formula; symmetry; system; method; remark; result
Fe3 La1 Si2; P6/mmm; -1.2% biaxial strain in the (0001) plane; rSCAN; -; "N(E) within ~0.4 eV of EF 0.614 states/eV per atom; largest atomic spin magnetic moment 2.304 μ_B; mean in-plane stress σ∥ (positive = tensile) -2.538 GPa"
Al8C3Ge3; C2/m; on the lattice of Al8C3Si3; PBEsol; -; N(E) within ~0.4 eV of EF 0.221 states/eV per atom
C1 N1 Zr2; Pmmn; -; r2SCAN; -; "N(E) within ~0.4 eV of EF 0.367 states/eV per atom; configurational energy (Pm ordering taken as zero) 4.940 meV/atom"
Hf1 Nb1 O8 Zr2; P4̄m2; at 4 GPa; PBEsol; doubtful; N(E) within ~0.4 eV of EF 0.250 states/eV per atom
copper cobalt tin selenide; Fmm2; at 4.5 GPa; PBEsol; -; "N(E) within ~0.4 eV of EF 0.493 states/eV per atom; largest atomic spin magnetic moment 1.638 μ_B"
H3 Na1 Nb1 O1; P1̄; at 3 GPa; PBE; -; N(E) within ~0.4 eV of EF 0.159 states/eV per atom
Mn2Fe3Pt4Ni3; Amm2; -; PBE; -; "N(E) within ~0.4 eV of EF 1.018 states/eV per atom; near-EF spin polarization -32.12 %; largest atomic spin magnetic moment 3.349 μ_B"
Sb1 Si3 Zr2; C2/m; on the lattice of Zr2GeSi3; PBE; -; N(E) within ~0.4 eV of EF 0.409 states/eV per atom
delta-molybdenum mononitride; P6₃mc; -0.8% biaxial strain in the (0001) plane; LDA; -; N(E) within ~0.4 eV of EF 0.389 states/eV per atom
Al1 C6 Ta8 Ti1; P6̄m2; -3% uniaxial strain along [11-20], other dimensions held; PBE; doubtful: the cells may differ in a second way, such as a distortion that only some of them made, so their differences needn't come from the stated change; "N(E) within ~0.4 eV of EF 0.427 states/eV per atom; near-EF spin polarization 4.05 %; largest atomic spin magnetic moment 0.334 μ_B; energy difference ΔE with respect to the unstrained lattice 16.04 meV/atom"
La2 O9 Ta2; C2/m; -; PBEsol; doubtful; N(E) within ~0.4 eV of EF 0.117 states/eV per atom
Al2 Ba1 Si2; Pnma; -2.25% biaxial strain in the (001) plane, other dimensions held; PBE; -; N(E) within ~0.4 eV of EF 0.136 states/eV per atom
HfZr2N3; C2/m; -; r2SCAN; -; N(E) within ~0.4 eV of EF 0.304 states/eV per atom
Ni1 Pt1 Si2; Pm; -; PBEsol; -; N(E) within ~0.4 eV of EF 0.288 states/eV per atom
O9 Ru2 Sn1 Sr3; Cmmm; +1.5% biaxial strain in the (001) plane, other dimensions held; PBEsol; -; "N(E) within ~0.4 eV of EF 0.369 states/eV per atom; near-EF spin polarization -12.61 %; largest atomic spin magnetic moment 1.340 μ_B"
Hf1 S5 Se5 V4; P3m1; at 1 GPa; optB86b-vdW; -; "N(E) within ~0.4 eV of EF 0.629 states/eV per atom; near-EF spin polarization 18.52 %; largest atomic spin magnetic moment 0.823 μ_B"